| Formula | System | Theory | Distance from the Ar atom to its nearest neighbour, F (charge +1) [Å] |
|---|---|---|---|
| α-aluminum trifluoride | interstitial Ar atom | DFT-r2SCAN | 2.14 |